amorphous Ga-Zn mixed oxide with a molar Ga-to-Zn ratio of 5:1, Ga atom (bonded to 4 O at 1.81 to 1.88 Å), pristine, quenched model 8 / LAK on r2SCAN geometries (remark: such values missed their lab check; a learned potential made the glass; the sign means little, as η is near 1) / quadrupole coupling C_Q of ⁷¹Ga: 9.8 MHz